Ba₂C₂I [P-1, triclinic] was studied in r²SCAN+rVV10 (remark: metallic, and in good metals electrons carry most of the heat), where its bulk/shear modulus ratio equals 2.12, its longitudinal speed of sound equals 3.34 km/s, its transverse sound velocity equals 1.80 km/s, its mean sound velocity vm equals 2.01 km/s, its Debye temperature equals 192 K and its minimum lattice thermal conductivity equals 0.40 W m-1 K-1.
La₃YCu₂ [Pmc2₁, orthorhombic] was studied in r²SCAN, where its elastic stiffness constant C11 equals 64.9 GPa, its elastic stiffness constant C12 equals 29.7 GPa, its elastic stiffness constant C13 equals 29.5 GPa, its elastic stiffness constant C22 equals 63.5 GPa, its elastic stiffness constant C23 equals 39.4 GPa and its elastic stiffness constant C33 equals 62.6 GPa.
MnZn3 [P63/mmc] was studied in r²SCAN, where its interband part of Im ε(ω) at a photon energy of 3 eV equals 14 and its interband part of Im ε(ω) at a photon energy of 5 eV equals 11.
KCdSb [P4/nmm, tetragonal] was studied in r²SCAN+rVV10, where its minimum Cd–Sb interatomic distance equals 2.96 Å and its minimum K–Sb interatomic distance equals 3.55 Å.